Calculated properties

According to LAK on r2SCAN geometries, a Zn atom (bonded to 5 O; 4.00 Å from the defect) at interstitial H (charge -1; as H on metal; nearest metals In at 2.0 Å, In at 2.0 Å, Zn at 2.4 Å, Zn at 2.9 Å and In at 3.1 Å) in amorphous InGaZnO4 with a low mass density of 5.53 g cm⁻³ (remark: such values missed their lab check; a learned potential made the glass; usually not the lowest form at this charge) has a ⁶⁷Zn NQCC (C_Q) of -16.9 MHz.
At the HSE06 on r2SCAN geometries level, a Zn atom (bonded to 4 O; 3.74 Å from the defect) at interstitial H (charge -1; as H on metal; nearest metals Ga at 1.6 Å, Zn at 2.4 Å, Ga at 3.0 Å, Ga at 3.2 Å and Zn at 3.3 Å) in amorphous Ga-Zn oxide (Ga:Zn = 1:1) (remark: such values missed their lab check; a learned potential made the glass; usually not the lowest form at this charge) shows a ⁶⁷Zn NQCC (C_Q) of 25.7 MHz.
At the LAK on r2SCAN geometries level, a Zn atom (bonded to 4 O; 3.29 Å from the defect) at interstitial H (charge +1; as a hydroxyl; nearest metals Zn at 2.3 Å, In at 2.6 Å, In at 2.8 Å, Ga at 2.8 Å and Zn at 3.3 Å) in amorphous In-Ga-Zn oxide (In:Ga:Zn = 1:1:2) (remark: such values missed their lab check; a learned potential made the glass) shows a ⁶⁷Zn NQCC (C_Q) of 20.9 MHz.
At the HSE06 on r2SCAN geometries level, a Zn atom (bonded to 4 O; 3.90 Å from the defect) at interstitial H (charge -1; as H on metal; nearest metals In at 1.9 Å, Zn at 2.0 Å, In at 2.0 Å, Ga at 3.2 Å and In at 3.5 Å) in amorphous multicomponent oxide with In, Ga and Zn cations in a mole ratio of 4:1:1 (remark: such values missed their lab check; a learned potential made the glass; usually not the lowest form at this charge) shows a ⁶⁷Zn NQCC (C_Q) of 47.4 MHz.
At the r²SCAN level, a Zn atom (bonded to 4 O; 2.68 Å from the defect) at interstitial H (charge +1; as a hydroxyl; nearest metals Zn at 2.3 Å, Zn at 2.4 Å, Zn at 2.5 Å, Zn at 2.7 Å and Zn at 2.7 Å) in amorphous Ga-Zn mixed oxide with a molar Ga-to-Zn ratio of 1:5 (remark: such values missed their lab check; a learned potential made the glass; includes a lasting rearrangement of the glass) shows a ⁶⁷Zn NQCC (C_Q) of 30.0 MHz and an electric field gradient asymmetry parameter of 0.30.
At the r²SCAN level, a Zn atom (bonded to 4 O at 1.91 to 2.02 Å) in amorphous In-Ga-Zn oxide (In:Ga:Zn = 3:1:2) (defect-free, quenched sample 5) (remark: such values missed their lab check; a learned potential made the glass) shows a ⁶⁷Zn NQCC (C_Q) of 28.9 MHz and an electric field gradient asymmetry parameter of 0.21.
At the LAK on r2SCAN geometries level, a Zn atom (bonded to 4 O; 2.34 Å from the defect) at an O vacancy holding one H (charge +1; as H on metal; the missing O was bonded to 1 In and 3 Zn; nearest metals In at 1.9 Å, Zn at 2.0 Å, Zn at 2.0 Å, Zn at 2.3 Å and Zn at 3.4 Å) in amorphous In-Zn mixed oxide with a molar In-to-Zn ratio of 1:3 (remark: such values missed their lab check; a learned potential made the glass; includes a lasting rearrangement of the glass) shows a ⁶⁷Zn NQCC (C_Q) of 23.9 MHz.
According to HSE06 on r2SCAN geometries, a Zn atom (bonded to 5 O; 2.59 Å from the defect) at interstitial H (charge +1; as a hydroxyl; nearest metals Ga at 2.6 Å, Zn at 2.6 Å, Ga at 2.6 Å, Ga at 2.9 Å and Ga at 3.3 Å) in amorphous multicomponent oxide with In, Ga and Zn cations in a mole ratio of 2:3:1 (remark: such values missed their lab check; a learned potential made the glass) has a ⁶⁷Zn NQCC (C_Q) of 8.6 MHz.
According to HSE06 on r2SCAN geometries, a Zn atom (bonded to 4 O; 2.71 Å from the defect) at interstitial H (charge -1; as H on metal; nearest metals Ga at 1.7 Å, In at 1.8 Å, Zn at 2.7 Å, In at 3.2 Å and In at 3.3 Å) in amorphous In-Ga-Zn oxide (In:Ga:Zn = 3:1:1) (remark: such values missed their lab check; a learned potential made the glass; usually not the lowest form at this charge; the sign means little, as η is near 1) has a ⁶⁷Zn NQCC (C_Q) of 17.7 MHz.
At the LAK on r2SCAN geometries level, a Zn atom (bonded to 4 O; 2.53 Å from the defect) at an O vacancy holding two H (charge +2; as one H on metal and a hydroxyl; the missing O was bonded to 1 In and 3 Zn; nearest metals Zn at 1.9 Å, Zn at 2.0 Å, Zn at 2.4 Å, In at 2.6 Å and Ga at 3.1 Å) in amorphous multicomponent oxide with In, Ga and Zn cations in a mole ratio of 1:1:4 (remark: such values missed their lab check; a learned potential made the glass) shows a ⁶⁷Zn NQCC (C_Q) of -31.0 MHz.
According to LAK on r2SCAN geometries, a Zn atom (bonded to 4 O at 1.92 to 2.13 Å) in amorphous multicomponent oxide with In, Ga and Zn cations in a mole ratio of 1:3:2 (defect-free quenched configuration #5) (remark: such values missed their lab check; a learned potential made the glass) has a ⁶⁷Zn NQCC (C_Q) of 22.4 MHz.
At the LAK on r2SCAN geometries level, a Zn atom (bonded to 4 O; 3.54 Å from the defect) at interstitial H (charge -1; as H on metal; nearest metals Zn at 1.7 Å, In at 1.8 Å, In at 2.7 Å, Zn at 3.3 Å and In at 3.4 Å) in amorphous multicomponent oxide with In, Ga and Zn cations in a mole ratio of 1:3:6 (remark: such values missed their lab check; a learned potential made the glass; usually not the lowest form at this charge) shows a ⁶⁷Zn NQCC (C_Q) of -12.4 MHz.